Simulation summary

an O vacancy with added NH near the interface of amorphous SiO2 on amorphous InGaZnO4 (model 2) (3.2 Å into the amorphous InGaZnO4 from interface 1) was studied in r²SCAN (remark: one site in one model; a nearby site is lower; a lower state of another sort isn't counted; a lower structure may be missing; the passivant doesn't stay bonded at the defect; includes a wider rearrangement of the stack; not checked against measurements), where its binding energy (positive if bound) relative to a free NH radical (charge +2 before and after) equals 2.68 eV and its binding energy (positive if bound) relative to a free NH radical (Fermi level at the VBM of amorphous InGaZnO4) equals 2.68 eV. a V_O + NH complex near the a-Al$_2$O$_3$/a-InGaZnO$_4$ interface (6.4 Å deep in a-InGaZnO$_4$, measured from interface 1) was studied in HISS (remark: one site in one model; not checked against measurements), where its binding energy (positive if bound) relative to a free NH radical (charge +1 before and after) equals 2.54 eV, its binding energy (positive if bound) relative to a free NH radical (charge 0 before and after) equals 3.79 eV and its binding energy (positive if bound) relative to a free NH radical (Fermi level at the CBM of amorphous InGaZnO4) equals 3.79 eV.